| Crystal | Symmetry | Theory | E_f [eV/atom] |
|---|---|---|---|
| InAlVF6 | #149 | r²SCAN+U | -3.09 |
| TiPt2Zn | #139 | r²SCAN | -0.91 |
| AgAuZn14 | #38 | r²SCAN | -0.02 |
| Y3Co6Ge5 | #59 | r²SCAN | -0.48 |
| ZnGaAlF6 | #149 | r²SCAN | -2.90 |
| La4N2Se3 | Pnma | r²SCAN+rVV10 | -2.16 |
| Ca2CoSi | #160 | r²SCAN+rVV10 | -0.26 |
| Hf2V2Ru | #139 | r²SCAN | -0.34 |
| BaPdPb2Sn | I4mm | r²SCAN | -0.60 |
| Ta6PtSb | Pm-3 | r²SCAN | -0.24 |
| AgV6O15 | #2 | r²SCAN+U | -2.19 |
| Fr2Fe2Cl7 | #8 | r²SCAN+U+rVV10 | -1.51 |